Simulation summary

LDA run on Au5Cd [P-62m] finished: density of states within about 0.2 eV of the Fermi energy = 0.267 states/eV per atom